DFT results

According to r2SCAN meta-GGA, the (001) surface plane of tantalum osmium carbide (TaOs8C) in Cmcm has a surface energy of 2.8 J/m2.